| compound | space group | theory | optical dielectric constant ε_∞ calculated with HSE06 | expt. |
|---|---|---|---|---|
| V₄Al₂O₉ | P3̄c1, #165 | HSE06, on the structure from r2SCAN | 5.04 | - |
| Ti₂ErNaO₆ | Pmn2₁, #31 | HSE06, on the structure from r2SCANh | 4.95 | - |
| hexagonal zinc telluride | P6₃mc, #186 | HSE06, on the structure from r2SCAN+rVV10 | 7.20 | ZnTe (F-43m): electronic permittivity 7.4 |
| gadolinium zirconate pyrochlore | - | HSE06, on the structure from r2SCAN | 4.19 | - |